N,H-codoped polar orthorhombic HfO2 (Pca2_1) with N on 3.12% and H on 3.12% of the anion sites, homogeneous switching via polar/spacer layer exchange, stress-free Hf32O60N2H2 cell / r2SCAN+rVV10 (remark: another path to the same state is lower) / volume per cation site at the transition state 35.16 Å3 / calculated E_gap (at the transition state) 4.39 eV
Mg and Si co-doped wurtzite AlN (8.33% and 8.33% of cation sites, respectively), biaxially strained (-2%) (0001) film, single Al40Mg4Si4N48 SQS, coherent polarization reversal through the layered hexagonal phase / r2SCAN+rVV10 / volume per cation site at the transition state 18.33 Å3 / (c/a)_TS 1.496 / calculated E_gap (at the transition state) 3.96 eV
polar orthorhombic (Pca21) HfO2 with La on 6.25% of the cation sites and compensating vacancies on 1.56% of the O sites, ε = -1% (biaxial), (001) film, Hf30La2O63 SQS supercell, uniform P reversal, oxygen moving across the cation planes via a Pbcm structure / r2SCAN+rVV10 / volume per cation site at the transition state 32.91 Å3 / calculated E_gap (at the transition state) 3.94 eV
polar orthorhombic (Pca21) HfO2 with Al on 6.25% of the cation sites and Nb on 6.25% of the cation sites, clamped to the polar phase's (001) plane at -2% biaxial strain, in its own lowest orientation, one quasi-random Hf28Al2Nb2O64 cell / r2SCAN+rVV10 / V per cation 32.83 Å3 / σ∥ (mean in-plane stress, tensile positive) 0.7 GPa
B1-phase Al0.67Sc0.33N with Ca occupying 4.17% and Ti occupying 4.17% of cation sites, zero external stress, random alloy modelled by one Al28Sc16Ti2Ca2N48 SQS / r2SCAN+rVV10 / V per cation 19.31 Å3
antipolar Pbca phase of ZrO2 with La and Nb substituted on 6.25% and 6.25% of the cation sites, respectively, film constrained in plane to the (001) net of the polar phase, biaxially strained by 0%, own lowest-energy orientation, alloy modeled by one Zr28La2Nb2O64 SQS / r2SCAN+rVV10 / V per cation 34.18 Å3 / σ∥ (mean in-plane stress, tensile positive) 0.0 GPa
polar orthorhombic Hf0.5Zr0.5O2 (space group Pca2_1) with 6.25% of the cations replaced by Sc and 3.12% of the anions replaced by H, 0 GPa, one Hf15Zr15Sc2O62H2 quasirandom supercell, lowest of the unconstrained ferroelectric switching paths found, 32 formula units / r2SCAN+rVV10 / volume per cation site at the transition state 33.15 Å3 / calculated E_gap (at the transition state) 4.49 eV
Ti-substituted Pca2₁ ZrO2, 12.5% of cation sites, film constrained in plane to the (111) net of the polar phase, biaxially strained by +2%, own lowest-energy orientation, alloy modeled by one Zr28Ti4O64 SQS / r2SCAN+rVV10 (remark: the best-oriented polar phase is strongly distorted) / V per cation 34.20 Å3 / σ∥ (mean in-plane stress, tensile positive) 3.5 GPa
zinc blende AlN co-doped with 12.5% Zn and 12.5% Ge on the cation sites, zero external stress, random alloy modelled by one Al36Zn6Ge6N48 SQS / r2SCAN+rVV10 / V per cation 21.25 Å3
layered hexagonal (held flat) ZnO with Li on 25% of the cation sites and Ga on 25% of the cation sites, stress-free, one quasi-random Zn24Li12Ga12O48 cell / r2SCAN+rVV10 / V per cation 21.52 Å3 / ratio of lattice constants c/a 1.270
wurtzite GaN with In on 16.7% of the cation sites, (0001) film at +1% biaxial strain, one quasi-random Ga40In8N48 cell, lowest unconstrained path found for polarization reversal in 48 formula units / r2SCAN+rVV10 / volume per cation site at the transition state 24.57 Å3 / (c/a)_TS 1.624 / calculated E_gap (at the transition state) 1.65 eV
wz-Al0.67Sc0.33N alloyed with P at an anion fraction of 2.08%, stress-free, single Al32Sc16PN47 special quasirandom structure, collective polarization reversal through the hexagonal-BN-like intermediate / r2SCAN+rVV10 / volume per cation site at the transition state 22.21 Å3 / (c/a)_TS 1.268 / calculated E_gap (at the transition state) 1.61 eV
polar orthorhombic (Pca21) HfO2 with Mg on 6.25% of the cation sites and compensating vacancies on 3.12% of the O sites, (111) film at -2% biaxial strain, one quasi-random Hf30Mg2O62 cell, uniform polarization reversal through the tetragonal structure / r2SCAN+rVV10 (remark: the tetragonal structure is distorted) / volume per cation site at the transition state 32.64 Å3 / calculated E_gap (at the transition state) 4.58 eV
polar orthorhombic (Pca21) HfO2 with Al on 12.5% of the cation sites and compensating vacancies on 3.12% of the O sites, film constrained in plane to the (001) net of the polar phase, biaxially strained by +2%, own lowest-energy orientation, alloy modeled by one Hf28Al4O62 SQS / r2SCAN+rVV10 (remark: the best-oriented polar phase is strongly distorted) / V per cation 33.47 Å3 / σ∥ (mean in-plane stress, tensile positive) 3.1 GPa
Zn and Zr co-doped wurtzite GaN (8.33% and 8.33% of cation sites, respectively), (0001) layer, -2% biaxial strain, one quasi-random Ga40Zn4Zr4N48 structure, lowest polarization-inversion path found with no constraint on the path, 48 formula units / r2SCAN+rVV10 / volume per cation site at the transition state 23.33 Å3 / (c/a)_TS 1.709 / calculated E_gap (at the transition state) 2.05 eV
polar orthorhombic (Pca21) ZrO2 with Nd on 6.25% of the cation sites and compensating vacancies on 1.56% of the O sites, film constrained in plane to the (001) net of the polar phase, biaxially strained by 0%, own lowest-energy orientation, alloy modeled by one Zr30Nd2O63 SQS / r2SCAN+rVV10 / V per cation 34.47 Å3 / σ∥ (mean in-plane stress, tensile positive) 0.0 GPa
antipolar Pbca phase of ZrO2 with Sr and Nb substituted on 6.25% and 12.5% of the cation sites, respectively, zero external stress, random alloy modelled by one Zr26Nb4Sr2O64 SQS / r2SCAN+rVV10 / V per cation 33.90 Å3
polar orthorhombic (Pca21) HfO2 with Li on 6.25% of the cation sites and compensating vacancies on 4.69% of the O sites, stress-free, one Hf30Li2O61 SQS, homogeneous ferroelectric reversal, oxygen shifting across the cation planes via the Pbcm phase / r2SCAN+rVV10 / volume per cation site at the transition state 32.76 Å3 / calculated E_gap (at the transition state) 3.91 eV
antipolar orthorhombic (Pbca) ZrO2 with La on 12.5% of the cation sites and Mo on 6.25% of the cation sites, stress-free, one quasi-random Zr26La4Mo2O64 cell / r2SCAN+rVV10 / V per cation 35.08 Å3
Hf0.5Zr0.5O2 in space group Pca2₁ (No. 29), film orientation (011), biaxial strain +1%, one Hf16Zr16O64 SQS, switching path: uniform, via tetragonal / r2SCAN+rVV10 / volume per cation site at the transition state 34.02 Å3 / calculated E_gap (at the transition state) 4.91 eV
Cd-doped wurtzite ZnO with Cd on 8.33% of cation sites, (0001) layer, -3% biaxial strain, one quasi-random Zn44Cd4O48 structure, lowest polarization-inversion path found with no constraint on the path, 48 formula units / r2SCAN+rVV10 / volume per cation site at the transition state 23.96 Å3 / (c/a)_TS 1.755 / calculated E_gap (at the transition state) 0.95 eV
Ce-substituted Pca2₁ ZrO2, 12.5% of cation sites, ε = -2% (biaxial), (111) film, Zr28Ce4O64 SQS supercell, uniform P reversal, oxygen moving across the cation planes via a Pbcm structure / r2SCAN+rVV10 / volume per cation site at the transition state 33.49 Å3 / calculated E_gap (at the transition state) 2.36 eV
vacancy-compensated Na-doped zinc-blende Zn0.67Mg0.33O (8.33% of cation sites substituted, 4.17% of O sites vacant), zero external stress, random alloy modelled by one Zn28Mg16Na4O46 SQS / r2SCAN+rVV10 / V per cation 24.10 Å3
vacancy-compensated Ba-doped HfO2 in the antipolar Pbca structure, 6.25% Ba on cation sites, 3.12% V_O on O sites, film constrained in plane to the (111) net of the polar phase, biaxially strained by +2%, own lowest-energy orientation, alloy modeled by one Hf30Ba2O62 SQS / r2SCAN+rVV10 / V per cation 34.44 Å3 / σ∥ (mean in-plane stress, tensile positive) 6.9 GPa